[DFT (r2SCAN)] CuAl [Pnma]: formation energy = -0.21 eV/atom; vs measured: CuAl (C2/m): formation enthalpy -9.8 kcal/mol (298 K)
[DFT (r2SCAN)] Mg5RhAu6 [Immm]: formation energy = -0.51 eV/atom